Computed values

crystal, system, method, remark, result
V(NEtMe)4 adsorbed on α-cristobalite SiO2(101) with 4.9 single silanols per nm², "coverage 0.61 per nm², intact", HSE06-D3//r2SCAN+rVV10, the same calculation in r2SCAN+rVV10 missed its lab check, ΔE_ads (negative means binding) -1.11 eV
"trimethyl(pyrrolidino)silane adsorbed on Si(100)-(2×1), with one H on each dimer atom", "coverage 0.85 per nm², intact", HSE06-D3//r2SCAN+rVV10, not checked against measurements, ΔE_ads (negative means binding) -0.64 eV
O2 on C2H5/Ru(10-15) at a precoverage of 5.9 C2H5/nm², 1.35 nm² cell, RPBE//rev-vdW-DF2, the same calculation in rev-vdW-DF2 missed its lab check on clean surfaces; it may split as it lands; the layer has a lower arrangement that the search missed; the search may have missed a lower arrangement of the layer, binding energy to the surface (negative if bound) -0.96 eV
ZrCl4 adsorbed on amorphous Al2O3 with 7.2 OH per nm², "coverage 0.90 per nm², intact", r2SCAN+rVV10, "not checked against measurements; one small patch, and a learned potential made the glass; the surface is metastable, as it has a lower form; a bond of the surface opens", ΔE_ads (negative means binding) -2.61 eV
"Al(NMe2)3 adsorbed on hydroxylated monoclinic HfO2(-111), with 2.3 terminal OH and 2.3 bridging OH per nm²", "coverage 0.76 per nm², intact", HSE06-D3//r2SCAN+rVV10, "not checked against measurements; counts from the monomer, though the vapour can be largely dimers", ΔE_ads (negative means binding) -3.75 eV